Relaxed structures from a DFT study of interstitial Zn at the Ga core of the 90° Shockley partial in GaSb (F-43m)

They can include metastable forms and reference structures, such as a clean host or a free molecule. Learned potentials proposed many of the starting structures, and made any amorphous part.

The defect in the dipole's cell (Ga288Sb288Zn, charge -2), relaxed in r2SCAN:
577
Lattice="21.2393 -21.3152 0.0118 23.7565 21.3152 -0.032 0 0 17.3492" pbc="T T T"
Sb 22.105 -18.207 0.018
Ga 24.577 -17.306 0.016
Sb 16.96 -14.643 0.01
Sb 24.479 -14.649 0.012
Ga 19.469 -13.754 0.015
Ga 26.944 -13.712 0.006
Sb 11.871 -11.106 0.018
Sb 19.437 -11.092 0.013
Sb 26.914 -11.072 0.003
Ga 21.946 -10.208 0.01
Sb 21.981 -7.55 0.012
Sb 29.426 -7.561 -0.002
Ga 16.983 -6.656 0.011
Ga 24.487 -6.653 0.007
Ga 31.914 -6.694 0.016
Ga 9.296 -6.625 0.017
Sb 31.946 -4.054 0.008
Sb 9.203 -3.961 0.019
Sb 17.116 -3.996 0.011
Sb 24.607 -3.998 0.012
Ga 4.138 -3.102 0.021
Ga 19.669 -3.115 0.011
Ga 27.112 -3.092 -0.003
Sb 20.064 -0.473 0.026
Sb 27.45 -0.45 -0.012
Ga 22.563 0.452 0.011
Sb 30.424 3.044 -0.013
Sb 38.331 3.049 -0.002
Sb 22.861 3.103 0.005
Ga 33.032 3.861 0.022
Ga 17.989 4.032 -0.007
Ga 25.387 4.004 0.003
Ga 40.821 4.011 -0.012
Sb 33.082 6.572 0.005
Sb 18.066 6.669 0
Sb 25.502 6.663 0.002
Ga 28.024 7.547 0.006
Ga 35.608 7.506 -0.015
Ga 20.548 7.559 -0.003
Sb 13.119 10.203 -0.016
Sb 20.57 10.207 -0.003
Sb 28.058 10.211 -0.001
Ga 15.609 11.054 0.015
Ga 23.058 11.104 -0.008
Ga 30.577 11.095 0.006
Sb 15.581 13.687 0.04
Sb 23.018 13.758 -0.012
Sb 30.548 13.766 -0.007
Ga 18.051 14.582 -0.018
Ga 25.509 14.654 -0.011
Sb 25.402 17.31 -0.017
Ga 20.398 18.179 -0.016
Ga 34.448 -3.289 0.13
Sb 3.763 -0.447 0.114
Ga 1.233 0.452 0.054
Ga 8.514 0.481 0.059
Ga 14.906 0.681 0.251
Sb 34.913 -0.704 0.562
Ga 12.606 0.619 1.418
Sb 37.547 -0.642 1.901
Sb 13.23 -3.871 2.024
Ga 13.17 -6.559 2.104
Ga 37.992 -3.245 2.146
Ga 15.856 -3.042 2.147
Sb 31.016 -0.474 2.102
Sb 11.857 3.141 2.06
Ga 7.008 4.066 2.134
Ga 14.276 4.13 2.137
Ga 9.408 7.603 2.112
Sb 21.649 17.282 2.149
Sb 18.371 -18.195 2.179
Ga 20.858 -17.295 2.186
Sb 20.74 -14.642 2.18
Sb 28.18 -14.612 2.159
Ga 15.639 -13.805 2.179
Ga 23.233 -13.755 2.178
Sb 15.641 -11.113 2.174
Sb 23.195 -11.1 2.175
Sb 30.621 -11.088 2.151
Ga 33.122 -10.274 2.165
Ga 10.616 -10.168 2.191
Ga 18.166 -10.217 2.186
Ga 25.684 -10.198 2.176
Sb 33.111 -7.654 2.165
Sb 10.628 -7.468 2.181
Sb 18.209 -7.544 2.196
Sb 25.713 -7.548 2.174
Ga 20.738 -6.665 2.185
Ga 28.208 -6.664 2.165
Sb 5.45 -3.965 2.197
Sb 20.867 -4.004 2.198
Sb 28.303 -4.011 2.164
Ga 23.392 -3.097 2.18
Ga 30.799 -3.134 2.181
Ga 7.959 -3.019 2.23
Sb 16.37 -0.418 2.214
Sb 23.714 -0.447 2.199
Ga 18.879 0.435 2.189
Ga 26.242 0.463 2.152
Ga 42.519 0.47 2.154
Sb 34.262 2.982 2.246
Sb 4.578 3.101 2.175
Sb 19.14 3.089 2.17
Sb 26.627 3.107 2.172
Ga 36.91 3.841 2.154
Ga 21.639 3.994 2.172
Ga 29.201 3.968 2.166
Sb 29.287 6.643 2.171
Sb 36.868 6.557 2.15
Sb 14.345 6.745 2.17
Sb 21.76 6.652 2.169
Ga 16.843 7.547 2.168
Ga 31.836 7.494 2.186
Ga 24.261 7.557 2.169
Sb 16.852 10.18 2.175
Sb 24.301 10.217 2.166
Sb 31.863 10.194 2.171
Ga 19.326 11.083 2.167
Ga 26.806 11.116 2.166
Sb 19.286 13.728 2.163
Sb 26.782 13.779 2.161
Ga 21.759 14.631 2.158
Ga 29.29 14.685 2.166
Ga 24.114 18.191 2.15
Sb 23.774 20.85 2.169
Ga 35.59 -6.818 2.252
Sb 35.56 -4.195 2.319
Ga 5.069 0.457 2.262
Sb 7.664 -0.352 2.411
Ga 33.493 0.409 2.493
Sb 12.677 -0.405 3.939
Ga 12.074 -2.997 4.249
Sb 41.222 -0.469 4.241
Ga 38.649 0.433 4.178
Ga 10.657 4.123 4.247
Sb 16.955 -14.657 4.343
Sb 24.469 -14.656 4.347
Ga 19.466 -13.767 4.346
Ga 26.946 -13.761 4.342
Sb 19.439 -11.106 4.347
Sb 26.899 -11.117 4.341
Ga 14.386 -10.166 4.334
Ga 21.947 -10.219 4.344
Ga 29.381 -10.246 4.328
Sb 21.987 -7.561 4.346
Sb 29.377 -7.617 4.334
Sb 14.406 -7.471 4.313
Ga 31.877 -6.841 4.333
Ga 24.489 -6.657 4.342
Sb 31.87 -4.228 4.324
Sb 39.2 -4.065 4.343
Sb 24.61 -4.003 4.342
Ga 27.116 -3.107 4.333
Sb 27.389 -0.453 4.336
Ga 29.887 0.426 4.285
Ga 1.229 0.456 4.344
Sb 15.429 3.097 4.288
Sb 22.858 3.101 4.342
Sb 38.301 3.081 4.308
Sb 8.193 3.234 4.331
Ga 17.921 3.971 4.335
Ga 25.387 4.007 4.335
Ga 40.818 3.995 4.306
Sb 18.035 6.623 4.335
Sb 10.647 6.747 4.265
Sb 25.51 6.671 4.335
Ga 20.522 7.528 4.337
Ga 35.619 7.499 4.33
Ga 13.125 7.598 4.338
Ga 28.034 7.564 4.331
Sb 13.116 10.219 4.34
Sb 20.556 10.181 4.333
Sb 28.082 10.237 4.33
Ga 23.043 11.089 4.334
Ga 30.606 11.143 4.329
Sb 23.006 13.745 4.329
Sb 30.615 13.832 4.326
Ga 18.046 14.603 4.336
Ga 25.495 14.64 4.327
Sb 25.379 17.296 4.321
Ga 20.397 18.195 4.307
Sb 22.11 -18.205 4.355
Ga 24.585 -17.305 4.356
Sb 11.874 -11.113 4.353
Ga 16.951 -6.61 4.358
Ga 9.382 -6.502 4.359
Sb 17.041 -3.936 4.368
Sb 9.404 -3.79 4.363
Ga 4.106 -3.115 4.354
Ga 19.616 -3.091 4.357
Sb 3.74 -0.457 4.36
Sb 19.958 -0.443 4.422
Ga 15.168 0.424 4.402
Ga 22.505 0.452 4.38
Sb 30.426 3.056 4.362
Ga 33.05 3.882 4.428
Sb 33.083 6.584 4.386
Ga 15.62 11.022 4.353
Sb 15.603 13.645 4.38
Ga 34.292 -3.305 4.481
Ga 8.793 0.668 4.681
Sb 33.796 -0.707 4.941
Ga 11.062 0.648 5.725
Sb 31.199 -0.664 6.298
Sb 37.684 -0.494 6.424
Ga 42.44 0.445 6.441
Sb 11.807 3.142 6.388
Sb 18.334 -18.211 6.516
Ga 20.83 -17.314 6.518
Sb 20.724 -14.657 6.519
Sb 28.177 -14.61 6.525
Ga 15.691 -13.75 6.514
Ga 23.219 -13.77 6.517
Sb 15.667 -11.077 6.5
Sb 23.183 -11.114 6.516
Sb 30.625 -11.1 6.495
Ga 33.115 -10.252 6.522
Ga 10.619 -10.172 6.522
Ga 18.188 -10.199 6.513
Ga 25.671 -10.214 6.506
Sb 25.697 -7.567 6.511
Sb 33.104 -7.629 6.527
Sb 10.629 -7.475 6.525
Sb 18.227 -7.536 6.508
Ga 35.596 -6.814 6.548
Ga 20.753 -6.659 6.512
Ga 28.193 -6.704 6.508
Ga 13.166 -6.56 6.506
Sb 28.259 -4.061 6.508
Sb 5.422 -4.004 6.51
Sb 20.881 -4.002 6.509
Sb 13.215 -3.87 6.505
Ga 30.751 -3.261 6.48
Ga 37.947 -3.159 6.492
Ga 23.409 -3.1 6.513
Ga 7.914 -3.047 6.509
Sb 23.746 -0.451 6.523
Ga 26.257 0.471 6.517
Sb 4.579 3.116 6.515
Sb 19.121 3.085 6.514
Sb 26.614 3.117 6.511
Ga 14.294 4.004 6.474
Ga 21.633 3.983 6.509
Ga 29.17 3.999 6.502
Ga 37.024 3.974 6.519
Ga 7.025 4.071 6.527
Sb 21.753 6.645 6.508
Sb 36.941 6.649 6.498
Sb 14.322 6.653 6.491
Sb 29.276 6.666 6.507
Ga 16.817 7.506 6.504
Ga 24.258 7.544 6.505
Ga 31.814 7.545 6.522
Ga 9.417 7.582 6.455
Sb 16.846 10.142 6.513
Sb 24.296 10.204 6.502
Sb 31.853 10.226 6.506
Ga 19.319 11.063 6.5
Ga 26.802 11.095 6.5
Sb 19.288 13.711 6.495
Sb 26.769 13.757 6.494
Ga 21.753 14.641 6.493
Ga 29.275 14.651 6.49
Sb 21.643 17.299 6.485
Ga 24.112 18.204 6.486
Sb 23.758 20.863 6.466
Sb 35.56 -4.19 6.591
Ga 15.811 -3.011 6.566
Sb 7.328 -0.429 6.593
Ga 18.683 0.443 6.596
Ga 4.847 0.455 6.556
Sb 34.506 3.05 6.588
Sb 16.081 -0.353 6.753
Ga 35.229 0.466 6.796
Sb 11.052 -0.412 8.237
Sb 39.191 -4.079 8.648
Ga 11.702 -3.005 8.569
Sb 27.565 -0.455 8.61
Ga 30.153 0.443 8.6
Sb 30.475 3.092 8.641
Ga 10.673 4.089 8.575
Sb 10.639 6.715 8.622
Sb 22.094 -18.209 8.687
Ga 24.566 -17.307 8.686
Sb 24.473 -14.651 8.685
Sb 16.957 -14.65 8.689
Ga 19.466 -13.758 8.691
Ga 26.937 -13.711 8.677
Sb 11.877 -11.097 8.697
Sb 19.438 -11.094 8.687
Sb 26.908 -11.073 8.678
Ga 14.4 -10.195 8.675
Ga 21.948 -10.21 8.685
Ga 29.402 -10.212 8.665
Sb 21.988 -7.55 8.685
Sb 29.419 -7.57 8.679
Sb 14.444 -7.516 8.652
Ga 24.496 -6.653 8.684
Ga 31.909 -6.71 8.692
Ga 9.298 -6.624 8.693
Ga 16.984 -6.648 8.683
Sb 31.949 -4.071 8.685
Sb 9.204 -3.96 8.694
Sb 17.111 -3.986 8.678
Sb 24.624 -3.994 8.683
Ga 4.132 -3.108 8.689
Ga 19.665 -3.11 8.686
Ga 27.138 -3.095 8.683
Sb 3.729 -0.456 8.746
Sb 20.034 -0.464 8.682
Sb 41.333 -0.47 8.655
Ga 1.2 0.446 8.694
Ga 8.572 0.437 8.741
Ga 22.555 0.449 8.686
Ga 38.807 0.38 8.651
Sb 38.322 3.037 8.677
Sb 8.251 3.117 8.668
Sb 22.856 3.1 8.683
Sb 15.511 3.233 8.685
Ga 33.073 3.922 8.704
Ga 17.992 4.049 8.683
Ga 25.385 4.001 8.685
Ga 40.812 4 8.668
Sb 33.092 6.613 8.674
Sb 18.062 6.681 8.682
Sb 25.501 6.661 8.678
Ga 28.025 7.541 8.683
Ga 35.625 7.518 8.669
Ga 13.124 7.559 8.659
Ga 20.546 7.564 8.675
Sb 13.115 10.188 8.667
Sb 20.567 10.211 8.674
Sb 28.059 10.207 8.675
Ga 15.614 11.015 8.677
Ga 23.055 11.107 8.668
Ga 30.576 11.095 8.682
Sb 15.595 13.639 8.691
Sb 23.013 13.761 8.662
Sb 30.548 13.765 8.669
Ga 18.043 14.593 8.655
Ga 25.504 14.653 8.662
Sb 25.395 17.308 8.654
Ga 20.391 18.187 8.656
Ga 34.447 -3.286 8.795
Ga 14.957 0.671 9.026
Sb 34.894 -0.694 9.14
Ga 12.673 0.656 10.025
Sb 13.225 -3.847 10.696
Sb 37.488 -0.641 10.724
Sb 11.88 3.142 10.702
Sb 28.173 -14.608 10.828
Sb 30.618 -11.102 10.832
Ga 33.107 -10.263 10.841
Ga 28.218 -6.654 10.847
Ga 13.17 -6.54 10.779
Ga 37.97 -3.246 10.833
Ga 15.862 -3.043 10.823
Sb 23.801 -0.449 10.836
Ga 26.364 0.448 10.821
Ga 42.515 0.462 10.819
Sb 4.567 3.104 10.839
Sb 26.652 3.103 10.838
Ga 36.917 3.837 10.838
Ga 6.996 4.074 10.794
Ga 14.291 4.138 10.83
Sb 29.299 6.635 10.841
Sb 36.875 6.555 10.833
Sb 21.762 6.655 10.843
Ga 9.41 7.583 10.793
Ga 24.262 7.558 10.845
Sb 24.299 10.217 10.84
Sb 31.865 10.202 10.847
Ga 19.324 11.091 10.842
Ga 26.804 11.112 10.84
Sb 19.28 13.737 10.837
Sb 26.776 13.773 10.835
Ga 21.755 14.636 10.832
Ga 29.282 14.675 10.841
Sb 21.643 17.286 10.822
Ga 24.109 18.193 10.821
Sb 23.774 20.852 10.827
Sb 18.364 -18.202 10.858
Ga 20.85 -17.298 10.86
Sb 20.739 -14.643 10.856
Ga 15.642 -13.803 10.86
Ga 23.232 -13.754 10.853
Sb 15.645 -11.111 10.853
Sb 23.198 -11.098 10.851
Ga 10.619 -10.161 10.87
Ga 18.171 -10.215 10.858
Ga 25.687 -10.192 10.852
Sb 33.097 -7.641 10.855
Sb 10.631 -7.459 10.86
Sb 18.218 -7.543 10.863
Sb 25.722 -7.542 10.853
Ga 35.598 -6.877 10.885
Ga 20.748 -6.664 10.856
Sb 35.574 -4.278 10.941
Sb 5.436 -3.977 10.87
Sb 20.888 -4.003 10.859
Sb 28.325 -4.001 10.855
Ga 23.419 -3.094 10.855
Ga 30.829 -3.135 10.868
Ga 7.942 -3.036 10.901
Sb 31.089 -0.48 10.876
Sb 16.43 -0.429 10.925
Ga 18.921 0.445 10.874
Ga 5.008 0.454 10.895
Sb 34.266 3.008 10.904
Sb 19.145 3.1 10.857
Ga 21.644 3.999 10.853
Ga 29.223 3.955 10.854
Sb 14.348 6.751 10.851
Ga 31.842 7.504 10.868
Ga 16.845 7.556 10.854
Sb 16.851 10.186 10.858
Sb 7.567 -0.384 11.023
Ga 33.546 0.429 11.075
Sb 12.684 -0.364 12.586
Ga 12.086 -2.96 12.927
Ga 38.734 0.398 12.892
Ga 10.621 4.055 12.875
Sb 10.651 6.699 12.942
Sb 22.109 -18.203 13.027
Ga 24.584 -17.3 13.027
Sb 16.958 -14.662 13.021
Sb 24.475 -14.648 13.022
Ga 19.466 -13.766 13.023
Ga 26.951 -13.744 13.013
Sb 11.877 -11.11 13.03
Sb 19.443 -11.103 13.021
Sb 26.914 -11.095 13.017
Ga 14.386 -10.158 13.009
Ga 21.951 -10.214 13.021
Ga 29.399 -10.212 13.003
Sb 21.996 -7.555 13.021
Sb 29.413 -7.573 13.016
Sb 14.408 -7.461 12.986
Ga 31.902 -6.721 13.021
Ga 16.96 -6.618 13.026
Ga 24.5 -6.647 13.021
Ga 9.382 -6.481 13.034
Sb 39.202 -4.058 13.023
Sb 24.635 -3.993 13.02
Sb 17.065 -3.949 13.029
Sb 9.409 -3.766 13.039
Ga 4.1 -3.115 13.027
Ga 19.642 -3.098 13.02
Ga 27.146 -3.09 13.032
Sb 34.914 -0.697 12.987
Sb 3.735 -0.456 13.027
Sb 41.299 -0.46 12.958
Sb 27.495 -0.449 13.035
Ga 1.229 0.457 13.009
Ga 22.591 0.45 13.016
Sb 30.441 3.048 13.049
Sb 15.423 3.095 12.99
Sb 22.881 3.105 13.01
Sb 38.297 3.05 12.996
Sb 8.147 3.21 12.986
Ga 17.917 3.972 13.025
Ga 25.409 4.003 13.008
Ga 40.802 3.988 12.986
Sb 18.038 6.628 13.018
Sb 25.52 6.669 13.005
Ga 20.525 7.531 13.011
Ga 35.621 7.499 13.01
Ga 13.113 7.612 13.005
Ga 28.044 7.561 13.004
Sb 13.108 10.232 13.011
Sb 20.556 10.184 13.005
Sb 28.087 10.235 13.002
Ga 15.616 11.036 13.034
Ga 23.042 11.091 13.008
Ga 30.61 11.147 13.008
Sb 23.003 13.746 13.002
Sb 30.617 13.838 13.002
Ga 18.044 14.614 13.011
Ga 25.492 14.641 13
Sb 25.374 17.296 12.994
Ga 20.403 18.203 12.986
Sb 31.923 -4.091 13.055
Ga 34.393 -3.258 13.075
Sb 20.067 -0.459 13.053
Ga 15.213 0.404 13.113
Ga 33.044 3.88 13.101
Sb 33.089 6.583 13.06
Sb 15.596 13.659 13.056
Ga 30.046 0.386 13.163
Ga 8.684 0.615 13.238
Zn 10.856 0.608 14.224
Sb 37.686 -0.482 15.135
Ga 42.521 0.453 15.13
Sb 11.787 3.177 15.085
Ga 14.268 4.089 15.136
Ga 9.422 7.576 15.119
Sb 18.344 -18.209 15.192
Ga 20.837 -17.308 15.196
Sb 20.733 -14.65 15.195
Sb 28.177 -14.601 15.195
Ga 15.677 -13.763 15.185
Ga 23.228 -13.76 15.193
Sb 15.662 -11.085 15.172
Sb 23.193 -11.102 15.192
Sb 30.631 -11.099 15.163
Ga 10.62 -10.163 15.196
Ga 18.184 -10.205 15.186
Ga 25.683 -10.194 15.182
Ga 33.114 -10.227 15.191
Sb 33.108 -7.601 15.197
Sb 10.634 -7.461 15.196
Sb 18.226 -7.541 15.182
Sb 25.72 -7.543 15.189
Ga 35.597 -6.773 15.229
Ga 20.751 -6.662 15.185
Ga 28.216 -6.651 15.184
Ga 13.173 -6.538 15.178
Sb 5.419 -3.999 15.185
Sb 20.886 -4.005 15.182
Sb 28.329 -4.006 15.199
Sb 13.241 -3.839 15.177
Ga 23.413 -3.098 15.184
Ga 37.973 -3.132 15.18
Ga 7.91 -3.037 15.187
Ga 15.863 -3.018 15.228
Ga 30.794 -3.029 15.199
Sb 23.757 -0.451 15.193
Sb 31.492 -0.494 15.194
Ga 18.836 0.419 15.226
Ga 4.825 0.45 15.241
Ga 26.264 0.464 15.178
Sb 4.574 3.115 15.188
Sb 19.149 3.076 15.181
Sb 26.626 3.113 15.186
Ga 36.987 3.933 15.187
Ga 21.648 3.988 15.176
Ga 29.183 4.002 15.188
Ga 7.016 4.08 15.187
Sb 21.763 6.648 15.177
Sb 36.927 6.619 15.176
Sb 14.337 6.717 15.158
Sb 29.279 6.668 15.183
Ga 16.834 7.541 15.183
Ga 24.266 7.545 15.174
Ga 31.819 7.536 15.201
Sb 16.848 10.176 15.199
Sb 24.299 10.205 15.173
Sb 31.858 10.223 15.183
Ga 19.327 11.072 15.174
Ga 26.804 11.097 15.171
Sb 19.293 13.714 15.166
Sb 26.769 13.759 15.166
Ga 21.758 14.644 15.17
Ga 29.273 14.657 15.163
Sb 21.65 17.298 15.16
Ga 24.119 18.206 15.165
Sb 23.818 20.87 15.164
Sb 35.573 -4.151 15.254
Sb 7.301 -0.424 15.258
Sb 34.462 2.991 15.254
Sb 16.28 -0.379 15.413
Ga 35.062 0.356 15.398
Ga 13.149 0.708 15.535
Sb 10.981 -0.453 16.926
Ga 30 0.386 17.166
Ga 14.394 -10.201 17.344
Ga 29.407 -10.203 17.332
Sb 14.442 -7.52 17.321
Sb 39.203 -4.098 17.32
Ga 11.71 -3.023 17.256
Sb 41.394 -0.47 17.326
Ga 38.911 0.424 17.254
Sb 8.25 3.15 17.335
Sb 15.492 3.249 17.327
Ga 10.678 4.113 17.287
Sb 10.644 6.734 17.297
Ga 13.129 7.579 17.332
